surface reaction CH3NC(CH2)NCH3(ads) + O(ads) → CH3NC(CH2)NCH2(ads) + OH(ads) on Ru(10-11) by rev-vdW-DF2 (remark: this method missed its lab check) => Ea relative to separately adsorbed reactants 1.37 eV
surface reaction Zn(C2H5)2(ads) + MoO2F2(ads) → Zn(C2H5)2F(ads) + MoO2F(ads) on Mo(110) by r2SCAN+rVV10//rev-vdW-DF2 (remark: the same calculation in rev-vdW-DF2 missed its lab check; a lower path, on which other bonds change too, may exist; only an estimate, as no saddle converged) => Ea relative to separately adsorbed reactants 0.66 eV